First-principles data

Within r²SCAN, P substituting for O in Cu6ZnO8 (I4/mmm) (1 in 16) is found to have an electronic DOS in a window of about ±0.4 eV centered on the Fermi energy of 0.391 states/eV per atom.

Within rev-vdW-DF2, the (110) facet of CaY2Ru (P4/mmm) (7.2 Å slab) is found to have a work function Φ of 3.26 eV.